Compound  System  Method  Remark  Activation energy relative to the separately adsorbed reactants [eV]
Al(CH3)2* + RhCl(CO)2* → Al(CH3)2Cl* + Rh(CO)2* on Rh(211)  -  optB88-vdW//rev-vdW-DF2  the same calculation in rev-vdW-DF2 missed its lab check; further bonds break past the saddle  0.16
the reaction CH3CH* + O* → CH2CH* + OH* on Ir(100)  -  RPBE//rev-vdW-DF2  -  0.94
the reaction Mo(CH2CHCH2)Cp(CO)2* + O* → Mo(CH2CHCH2)Cp(CO)* + CO2* on Mo(321) precovered with 10.8 O per nm²  1.67 nm² cell  r2SCAN+rVV10//rev-vdW-DF2  the same calculation in rev-vdW-DF2 missed its lab check on clean surfaces' barriers; an adsorbed state may be short-lived; it may split as it lands; the barrier may be far too high, as the path may not begin at the reactant's lowest pose; the layer rearranges into a higher form than its reference, and a lower one may exist; only an estimate, as no saddle converged  2.50
reaction Ru(hfac)2(CO)2* + O* → Ru(hfac)2(CO)* + CO2* on Ru(0001) precovered with 5.0 O per nm²  1.59 nm² cell, hfac: hexafluoroacetylacetonate  rev-vdW-DF2  this method missed its lab check on clean surfaces' barriers; the barrier may be too high, as the path starts above the reactants' lowest state; a lower path, on which other bonds change too, may exist  1.92